First-principles data

Mn₂Co₄ZnIn [#123] was studied in HSE03 (remark: doubtful: it includes the strain energy of another functional's geometry), where its mixing enthalpy with respect to Fm3̄m MnCo₂Zn and Fm3̄m MnCo₂In equals 8.954 meV atom⁻¹.